Simulation summary

When Mg6Ga10Al [P-31m] is calculated with r2SCAN, the unscreened plasma energy of free electrons is 7.09 eV, the least unscreened plasma energy over polarisations is 7.02 eV, the lowest plasmon is 13.31 eV, the plasmonic quality −ε1/ε2 at 633 nm is 1.6, the sunlight absorbed by an opaque piece is 14 % and the daylight through a 10 nm film is 12 %.
We ran r2SCAN on ordered Zr0.2Ti0.8Rh [P4/mmm, #123] and found that its unscreened plasma energy of free electrons is 4.17 eV, its least unscreened plasma energy over polarisations is 2.11 eV, its lowest plasmon is 11.24 eV, its sunlight absorbed by an opaque piece is 43 %, its daylight through a 10 nm film is 30 % and its width of hyperbolic range is 0.00 eV.
When intermetallic Y2PtAg [Pmc21, #26] is calculated with r2SCAN, the unscreened plasma energy of free electrons is 3.29 eV, the least unscreened plasma energy over polarisations is 2.84 eV, the lowest plasmon is 11.99 eV, the plasmonic quality −ε1/ε2 at 633 nm is 0.37, the sunlight absorbed by an opaque piece is 41 % and the daylight through a 10 nm film is 39 %.
We ran r2SCAN on Sc3Rh5Si2 (scandium rhodium silicide) [P4/mbm, #127] and found that its unscreened plasma energy of free electrons is 3.86 eV, its least unscreened plasma energy over polarisations is 1.11 eV, its lowest plasmon is 12.91 eV, its sunlight absorbed by an opaque piece is 44 %, its daylight through a 10 nm film is 33 % and its width of hyperbolic range is 0.00 eV.
We ran r2SCAN on Nb3PTe3 [P63/m, #176] and found that its unscreened plasma energy of free electrons is 1.86 eV, its least unscreened plasma energy over polarisations is 1.50 eV, its lowest plasmon is 18.80 eV, its sunlight absorbed by an opaque piece is 53 %, its daylight through a 10 nm film is 34 % and its width of hyperbolic range is 0.00 eV.
We ran r2SCAN on ScNb2C3 [Pnma] and found that its unscreened plasma energy of free electrons is 4.11 eV, its least unscreened plasma energy over polarisations is 3.54 eV, its lowest plasmon is 21.91 eV, its sunlight absorbed by an opaque piece is 50 %, its daylight through a 10 nm film is 31 % and its width of hyperbolic range is 0.00 eV.
When LaAu3Sn [Cmcm] is calculated with r2SCAN, the unscreened plasma energy of free electrons is 4.91 eV, the least unscreened plasma energy over polarisations is 3.70 eV, the lowest plasmon is 11.60 eV, the plasmonic quality −ε1/ε2 at 633 nm is 0.46, the sunlight absorbed by an opaque piece is 33 % and the daylight through a 10 nm film is 27 %.
We ran r²SCAN+rVV10 on Y8SiBi3Te4 [R-3m] and found that its unscreened plasma energy of free electrons is 3.81 eV, its lowest plasmon is 1.08 eV, its width of clear window above plasmon is 0.00 eV, its sunlight absorbed by an opaque piece is 62 %, its daylight through a 10 nm film is 40 % and its width of hyperbolic range is 0.00 eV.